DFT results

| Formula | Space group | Case | Method | Remark | Equilibrium activation energy Q for diffusion via Zr vacancies in the Zr-rich limit, measured from its lowest-energy site [eV] | B-rich equilibrium activation enthalpy of diffusion via V_Zr, with its most stable site as the zero of energy [eV] |
|---|---|---|---|---|---|---|
| ZrB$_2$ | P6/mmm, hexagonal | lithium impurity atoms dissolved, chemical-potential range limited by precipitation of the pure elements or by vacancies forming spontaneously, without other compounds as competing phases | optB86b-vdW on r²SCAN geometries | the same calculation in r2SCAN missed its lab check; may not be converged with the cell's size; this route is in doubt | 10.29 | 7.13 |